Computed values

Formula & Symmetry & Case & Method & Result \\
\hline
CeGaI & P$\bar{3}$m1, trigonal & - & r2SCAN+rVV10 & mean atomic volume 31.4 Å^3/atom \\
LuCu$_{4}$In & F$\bar{4}$3m, cubic & - & r2SCAN meta-GGA & volumetric mass density 10.07 g/cm3; E$_{coh}$ 4.03 eV per atom; density of states at the Fermi level 0.086 per eV per atom \\
NiTa$_{2}$S$_{5}$ & Cmcm, orthorhombic & - & r2SCAN+rVV10 & mean atomic volume 19.7 Å^3/atom \\
Ti$_{2}$CN & P4/mmm, tetragonal & spin-paired calculation & r2SCAN meta-GGA & bulk modulus B 282 GPa \\
antifluorite dimagnesium plumbide & - & - & HSE06 hybrid DFT & computed direct gap E$_{g}$^dir 0.70 eV \\
rubidium germyl & Pnma, orthorhombic & - & r2SCAN+rVV10 & computed direct gap E$_{g}$^dir 2.87 eV \\
Li$_{3}$BeF$_{5}$ & P$\bar{3}$1m, trigonal & - & r2SCAN meta-GGA & total magnetic moment per atom 0.00 μB per atom \\
palladium(III) chloride & C2/c, monoclinic & - & r2SCAN+rVV10 & mean atomic volume 22.1 Å^3/atom \\
Cs$_{2}$Li$_{2}$Ge & P$\bar{3}$m1, trigonal & - & r2SCAN meta-GGA & mean atomic volume 44.0 Å^3/atom \\
TlAlS$_{2}$ & I4/mcm, tetragonal & - & r2SCAN+rVV10 & first-stage gravimetric sulfur release capacity 3.1 % \\
KNaLi$_{2}$O$_{2}$ & P4/nmm, tetragonal & - & r2SCAN meta-GGA & total magnetic moment per atom 0.00 μB per atom \\
V$_{5}$C$_{3}$H$_{2}$ & R$\bar{3}$m, rhombohedral & - & r2SCAN meta-GGA & volumetric mass density 5.72 g/cm3; E$_{coh}$ 5.63 eV per atom; density of states at the Fermi level 0.49 per eV per atom \\